Calculated properties

When Sc3C2 in R-3m is calculated with r2SCAN+rVV10, the E_f is -0.6 eV/atom.